Computed values

| Crystal | Case | Functional | Remark | Result |
|---|---|---|---|---|
| the aqueous cleavage of the In-O bond of In(OH)2(H2O)-OIn(OH)2(H2O) (a cluster model of In2O3) by HF2⁻ | 3 further explicit waters, etchant at 1 mol/L, a path on which the metal first binds the new group | r2SCAN-D4/SMD//B3LYP-D4 | this method missed its lab check; includes the metal's uptake of water; the metal may hold too few waters; forms with a further bridge, which can be much lower, were left out | Gibbs free energy of association of the separated reactants into the reactant complex at 25 °C -41.9 kJ mol⁻¹; G$_{rel}$ of the 1st TS (forming In–F bond, 25 °C, zero at separated reactants) -38.1 kJ mol⁻¹; relative free energy ΔG of IM1 at 25 °C (bond still intact, new ligand other than water at the metal centre, separated reactants taken as zero) -78.2 kJ mol⁻¹; Gibbs free energy of TS2 (In–F bond formation) relative to the separated reactants at 25 °C -59.7 kJ mol⁻¹; ΔG of the second intermediate vs. separated reactants (bond intact, new ligand other than H2O on the metal, 25 °C) -97.4 kJ mol⁻¹; relative Gibbs energy of TS3 (In-O scission, 25 °C, separated reactants = 0) -63.0 kJ mol⁻¹ |
| the aqueous cleavage of the Si-Cl bond of Si(OH)3-Cl by water | 3 further explicit waters, in pure water, associative path | ωB97M-V/SMD//B3LYP-D4 | this method missed its lab check | Gibbs free energy of association of the separated reactants into the reactant complex at 25 °C 5.7 kJ mol⁻¹; G$_{rel}$ of the 1st TS (forming Si–O bond, 25 °C, zero at separated reactants) 39.2 kJ mol⁻¹; Gibbs free energy change for forming the intermediate adduct from the separated reactants at 25 °C 18.5 kJ mol⁻¹; G(TS2) − G(separated reactants) for the Si–Cl bond-breaking step at 25 °C 20.1 kJ mol⁻¹; relative free energy of the product complex (PC) at 25 °C, with the sum of the isolated reactants set to zero -20.5 kJ mol⁻¹ |
| cleavage of the Si–N bond of the silicon nitride cluster model Si(NH$_{2}$)$_{2}$(OH)-NH$_{2}$ by HF in aqueous solution | 3 additional explicit water molecules, 1 M etchant, associative mechanism | PBE0-D3(BJ)/SMD//B3LYP-D4 | this method missed its lab check | Gibbs free energy of association of the separated reactants into the reactant complex at 25 °C -16.7 kJ mol⁻¹; G$_{rel}$ of the 1st TS (forming Si–F bond, 25 °C, zero at separated reactants) 12.3 kJ mol⁻¹; ΔG of the first intermediate (adduct) vs. separated reactants at 25 °C -50.6 kJ mol⁻¹; G$_{rel}$ of intermediate 2 (adduct, 25 °C, reference: reactants at infinite separation) -49.6 kJ mol⁻¹; G(TS2) − G(separated reactants) for the Si–N bond-breaking step at 25 °C -31.8 kJ mol⁻¹; relative free energy of the product complex (PC) at 25 °C, with the sum of the isolated reactants set to zero -90.5 kJ mol⁻¹ |
| aqueous cleavage of the Si-O bond of Si(C3H7)(OH)2-OSiH3 (a cluster model of a low-k film or a silane's monolayer) by OH⁻ | 3 additional explicit water molecules, 1 M etchant, associative mechanism | ωB97M-V/C-PCM//B3LYP-D4 | this method missed its lab check | Gibbs free energy of association of the separated reactants into the reactant complex at 25 °C -9.8 kJ mol⁻¹; G$_{rel}$ of the 1st TS (forming Si–O bond, 25 °C, zero at separated reactants) 43.3 kJ mol⁻¹; Gibbs free energy change for forming the intermediate adduct from the separated reactants at 25 °C 26.8 kJ mol⁻¹; G(TS2) − G(separated reactants) for the Si–O bond-breaking step at 25 °C 36.4 kJ mol⁻¹; relative free energy of the product complex (PC) at 25 °C, with the sum of the isolated reactants set to zero -15.4 kJ mol⁻¹ |
| wet-etch step in which OH⁻(aq) cleaves the Si-Si bond of SiH$_{3}$-SiH$_{3}$ (cluster model of Si) | 3 additional explicit water molecules, 1 M etchant, associative mechanism | r2SCAN-D4/SMD//B3LYP-D4 | this method missed its lab check | Gibbs free energy of association of the separated reactants into the reactant complex at 25 °C 27.9 kJ mol⁻¹; G$_{rel}$ of the 1st TS (forming Si–O bond, 25 °C, zero at separated reactants) 49.5 kJ mol⁻¹; ΔG of the first intermediate (adduct) vs. separated reactants at 25 °C 37.0 kJ mol⁻¹; ΔG(TS2, Si–Si cleavage) vs. separated reactants at 25 °C 44.5 kJ mol⁻¹; free energy of intermediate 2, with the bond cleaved and a new group on the centre, relative to the isolated reactants at 25 °C 26.5 kJ mol⁻¹; Gibbs free energy of TS3 (H transfer) relative to the separated reactants at 25 °C 21.6 kJ mol⁻¹ |
| hydrolytic cleavage of the silicon–tin bond of the SiGeSn model compound SiF$_{3}$-SnH$_{3}$ by H2O in an aqueous medium | in neat water with 3 additional explicit waters, associative route | ωB97M-V/SMD//B3LYP-D4 | this method missed its lab check | Gibbs free energy of association of the separated reactants into the reactant complex at 25 °C 22.1 kJ mol⁻¹; G$_{rel}$ of the 1st TS (forming Si–O bond, 25 °C, zero at separated reactants) 28.6 kJ mol⁻¹; ΔG of the first intermediate (adduct) vs. separated reactants at 25 °C 19.8 kJ mol⁻¹; G$_{rel}$ of intermediate 2 (adduct, 25 °C, reference: reactants at infinite separation) 18.6 kJ mol⁻¹; relative Gibbs energy of TS3 (Si-Sn scission, 25 °C, separated reactants = 0) 55.2 kJ mol⁻¹; INT3 free energy at 25 °C referenced to infinitely separated reactants (after bond scission, with a new group on the reaction center) 33.8 kJ mol⁻¹ |
| aqueous oxidation of the Si-B bond of SiH2(OH)-BH3⁻ (a cluster model of boron-doped silicon) by H2O2 | +3 explicit H2O, 1 M etchant, 1-step oxidation | ωB97M-V/C-PCM//B3LYP-D4 | this method missed its lab check | Gibbs free energy of association of the separated reactants into the reactant complex at 25 °C 16.9 kJ mol⁻¹; relative free energy of the product complex (PC) at 25 °C, with the sum of the isolated reactants set to zero -471.6 kJ mol⁻¹ |
| the aqueous cleavage of the Si-F bond of Si(OSiH3)2(OH)-F (a cluster model of fluorinated SiO2) by water (helped by HF) | 3 further explicit waters, etchant at 1 mol/L, associative path | LC-ωPBE-D3(BJ)/SMD//B3LYP-D4 | this method missed its lab check | Gibbs free energy of association of the separated reactants into the reactant complex at 25 °C 27.6 kJ mol⁻¹; G$_{rel}$ of the 1st TS (forming Si–O bond, 25 °C, zero at separated reactants) 56.5 kJ mol⁻¹; ΔG of the first intermediate (adduct) vs. separated reactants at 25 °C 41.5 kJ mol⁻¹; G$_{rel}$ of intermediate 2 (adduct, 25 °C, reference: reactants at infinite separation) 61.0 kJ mol⁻¹; ΔG(isolated reactants → TS3) at 25 °C with Si-F bond breaking and H transfer in TS3 78.1 kJ mol⁻¹; relative free energy of the product complex (PC) at 25 °C, with the sum of the isolated reactants set to zero 33.5 kJ mol⁻¹ |